Calculated properties

At the r2SCAN with semicore states level, an In atom (bonded to 4 O at 2.02 to 2.12 Å) in amorphous 4:1:1 indium-gallium-zinc oxide (pristine structure from quench run 1) (remark: such values missed their lab check, which had only other elements; a learned potential made the glass) shows a quadrupole coupling C_Q of ¹¹⁵In of 219 MHz. According to HSE06 on r2SCAN geometries, an O atom (bonded to 1 In and 3 Zn; 3.56 Å from the defect) at an O vacancy (charge +2; the missing O was bonded to 1 In and 3 Zn; nearest metals Zn at 2.3 Å, Zn at 2.3 Å, Zn at 2.5 Å, In at 2.5 Å and Zn at 3.0 Å) in amorphous In-Zn-O with In:Zn = 1:1 (remark: such values missed their lab check; a learned potential made the glass) has a quadrupole coupling C_Q of ¹⁷O of 2.19 MHz. According to HISS, Cr on Ga's site in InGaZnO4 in P2/m (with its cations ordered, net spin 2 μB at charge +1 and 3 μB at charge 0) (remark: this method missed its lab check) has a transition level above valence band (+1/0) of 2.12 eV and a transition level below conduction band (+1/0) of 1.92 eV. At the r2SCAN ΔSCF on r2SCAN+rVV10 geometries level, a B atom (in BCl2; bonded to 2 Cl, and to Si of the surface) of reacted BCl3 (split into BCl2 (on Si) and Cl (on Si)) on bare Si(100) in the p(2×2) buckled-dimer reconstruction (adsorbed at a surface density of 0.85 × 10¹⁴ per cm²) (remark: its lab check passed, but had no case like this; other products may be lower; less sure, as electrons probably drifted into a level that the hole pulls down) shows a core-level B 1s binding energy (from the vacuum level of the adsorbate-free surface, calibrated to one measured line) of 196.08 eV. At the HSE06 level, a Ru interstitial defect in GeAsSe in Pnna (chemical potentials referenced to the elemental phases) (remark: a lower state may be missing; a hybrid suits this metal reservoir poorly; not checked against measurements) shows a formation energy with Fermi level at valence band top (charge -3) of 7.58 eV. According to r2SCAN, an Pd atom dissolved interstitially in amorphous Ta36Si14N50 (relaxed from the largest voids, site-averaged) (remark: this method missed its lab check; a learned potential made the glass; the glass settled further at some sites; single hops understate the barrier to diffusion) has a barrier of the easiest single hop of 1.26 eV and a solution energy at the easiest hop's saddle (against bulk Pd) of 1.73 eV. According to PBE0-D4//rev-vdW-DF2, solid Si8H8O12 (SMILES O1[SiH]2O[SiH]3O[SiH]4O[SiH]1O[SiH]1O[SiH](O2)O[SiH](O3)O[SiH](O4)O1) (molecular crystal, sp. gr. R-3, Z(primitive) = 1) (remark: the same calculation in rev-vdW-DF2 missed its lab check on differences between like compounds) has a static sublimation energy (no vibrations) of 145.8 kJ/mol, a sublimation enthalpy at 298 K of 140.4 kJ/mol and a D4 dispersion part of the static sublimation energy of 162.9 kJ/mol. According to r2SCAN, a missing O atom next to C incorporated on the O sublattice in m-ZrO2 (O site (4 × Zr, 2.15–2.27 Å), q = -2) has a Bader charge of O (one atom 3.9 Å from the defect's centre) of -1.38 e, a Bader charge of O (one atom 4.0 Å from the defect's centre) of -1.36 e and a Bader charge of O (one atom 5.4 Å from the defect's centre) of -1.31 e.